Computed values

Task: estimate the DFT (PBEsol) result for Sc5Co4Pd(110) surface (P4/mmm, no. 123) (thickness t = 8.7 Å).
Answer: calculated VBM–CBM gap 0.00 eV

Task: estimate the HSE06 hybrid DFT result for the (100) surface of Au3Al2 (Pnma) (11.9 Å film).
Answer: calculated VBM–CBM gap 0.00 eV

Task: estimate the HISS result for AgAsS(001) surface (Pnma, no. 62) (thickness t = 11.8 Å).
Answer: calculated VBM–CBM gap 0.00 eV

Q: What does HSE06 hybrid DFT give for the (001) surface of PbO2 (lead(IV) oxide) (Pnma, no. 62) (thickness t = 8.5 Å) (remark: doubtful: the cells may differ in a second way, such as a distortion that only some of them made, so their differences needn't come from the stated change)?
A: The calculated VBM–CBM gap is 1.32 eV.
As measured, bulk PbO2 (β, P42/mnm) has an optical gap of 1.7 eV.

Q: What does HSE06 hybrid DFT give for Y6Zn5Al(010) surface (Cmmm, no. 65) (thickness t = 22.5 Å)?
A: The calculated VBM–CBM gap is 0.00 eV.

Task: estimate the HSE06 hybrid DFT result for MgAlInTe4 (Ama2, no. 40).
Answer: calculated VBM–CBM gap 1.75 eV

Task: estimate the HSE12s result for Ni8SnAs2(001) surface (P-1, no. 2) (thickness t = 6.0 Å).
Answer: calculated VBM–CBM gap 0.00 eV

Task: estimate the HSE06+D3 result for a sheet of H2P2ZrO6 (P-3, no. 147) (1 ML).
Answer: calculated VBM–CBM gap 6.31 eV

Q: What does M06-2X give for Ag2CdSnTe3Se (Cm, no. 8)?
A: The calculated VBM–CBM gap is 3.00 eV.

Q: What does HSE12 give for the (100) surface of Al3PAs2 (Cmc21) (11.9 Å film)?
A: The calculated VBM–CBM gap is 2.62 eV.

Task: estimate the DFT (PBEsol) result for CaAuAlGe (R3m, no. 160).
Answer: calculated VBM–CBM gap 0.00 eV

Task: estimate the HSE06+D3(BJ) result for TeAsCl (P6_3mc, no. 186).
Answer: calculated VBM–CBM gap 1.61 eV

Task: estimate the HSE06 hybrid DFT result for zinc-blende beryllium polonide(110) surface (thickness t = 12.3 Å).
Answer: calculated VBM–CBM gap 1.96 eV

Task: estimate the OFR2 result for La3Cu2 (I4/mmm, no. 139).
Answer: calculated VBM–CBM gap 0.00 eV

Q: What does HSE06+D3 give for a sheet of Hf2Zr2TiSe10 (Cm, no. 8) (2 layers thick)?
A: The calculated VBM–CBM gap is 0.87 eV.

Q: What does HSEsol give for YScN2(110) surface (I4_1/amd, no. 141) (thickness t = 16.6 Å)?
A: The calculated VBM–CBM gap is 1.30 eV.